{"formula": "clean (110) surface of molybdenum", "case": "surface Mo atom (bonded to 10 Mo, and to I of the adsorbate; 0.1 Å above the adsorbate-free surface's top heavy atom; one of 3 alike) beside intact adsorbed EtI, coverage 0.89 per nm²", "xc": "RPBE ΔSCF on r2SCAN+rVV10 geometries", "remark": "its lab check passed, but had no case like this; at best metastable, as a reacted form is lower", "core-level Mo 3d5/2 binding energy (from the Fermi level, calibrated to one measured line) [eV]": 227.71, "core-level Mo 3d5/2 binding-energy shift (relative to the substrate's own line) [eV]": -0.19}